Simulation summary

| formula | space group | system | theory | result |
|---|---|---|---|---|
| BiO2 | C2/c, monoclinic | +3% axial strain in the [001] direction | r²SCAN | strain energy per atom 3.233 meV/atom; longitudinal stress in uniaxial tension (+) or compression (−) 2.003 GPa |
| AsIn3PSb | P3m1, trigonal | - | PBEsol | compression modulus 53 GPa |